Computed values

Within r2SCAN, the hcp Ru(0001) / D513 Cu2Al3(11-20) junction (written bottom/top, 11:2 surface unit cells matched, mismatch strain up to 2%, each crystal twisted by 1° from the previous one (close-packed rows)) (remark: this method missed its lab check; an idealized interface) is found to have a work of adhesion (between the lower Ru and the upper Cu2Al3) of 3.81 J/m².
the CsCl-type RuAl(110) / 4 atomic planes of rock-salt TiN(001) / CsCl-type RuAl(110) junction (layers named in order from the bottom, domain matching 7:10:7 in surface cells, strain within 0.9%, close-packed rows offset in azimuth by 9° then 9° relative to the preceding layer) was studied in r2SCAN (remark: this method missed its lab check; an idealized interface; it has moments that may be an artifact; a lower structure may exist), where its work of adhesion (between the TiN and the upper RuAl) equals 2.17 J/m².